Calculated properties

Cr1 I3 Rb1 (100) [C2/m], 13.6 Å film | HSE12 | highest spin moment of any atom: 3.839 μB
Al2 C1 N1 Ta4 (112̄0) [P3̄m1], 7.5 Å film | HISS (remark: doubtful: it includes the strain energy of another functional's geometry) | surface energy per unit area: 2.85 J/m^2
Mg2Ge2PAs3 [C2], Se substituting for As (site 1 of 2), 1 in 12 | HSE06 | theoretical widest band gap in the vicinity of the Fermi level: 1.224 eV | theoretical gap between the highest occupied and lowest unoccupied levels: 0.000 eV
Bi1 Cu1 Pd6 [P4/mmm], Sb dopant on a Bi site, 1 in 4 | r2SCAN+SOC | N(E) within ~0.4 eV of E_F: 0.846 states/eV per atom
ordered PbZr₀.₅Ti₀.₅O₃ [Cm], H dopant on an O site (next to 2 Zr), 1 in 18 | PBEsol (remark: doubtful: two programs disagree under PBEsol) | net spin magnetic moment per cell: 0.958 μB
Ag3 Al2 Au8 (010) [Cmmm], 22.4 Å film | TM (remark: doubtful: it includes the strain energy of another functional's geometry) | surface energy per unit area: 1.34 J/m^2
Al3 La12 Mg1 [P4/mmm], neutral vacancy on the Al sublattice (site 1 of 2), 32-atom cell | PBEsol | N(E) within ~0.4 eV of E_F: 1.315 states/eV per atom
Mg1 S8 Ti4 [R3̄m], Cl dopant on a S site (3-fold site), 1 in 32 | vdW-DF3-opt1 (remark: doubtful: it includes the strain energy of another functional's geometry) | substitution energy: -0.75 eV
V₅S₈ (pentavanadium octasulfide) [C2/m], Mg dopant on a vanadium site (site 1 of 3), 1 in 10 | PBEsol+DMFT | highest long-lived on-site d-electron moment in the paramagnetic (PM) phase: 1.917 μB | largest instantaneous d-shell moment m_inst: 2.380 μB
Sc2VC2 [C2/c], (010) surface, 19.3 Å film | r²SCAN | surface energy per unit area: 2.21 J/m^2
Pd7 Pt3 [C2/m] | HSEsol | theoretical bandgap energy: 0.00 eV
Ga1 Ni4 Ta1 (100) [C2/m], 4.2 Å film | HSE06 (remark: doubtful: it includes the strain energy of another functional's geometry) | surface energy per unit area: 1.93 J/m^2